Simulation summary

## alpha-alumina, Ca–Y complex (CaAl–YAl), spin-1/2 center with charge 0 and roughly C1 symmetry
r²SCAN on HSE06 geometries results
total aluminum spin population: -0.02 electrons
total calcium spin population: 0.00 electrons
total oxygen spin population: 1.01 electrons
total yttrium spin population: 0.01 electrons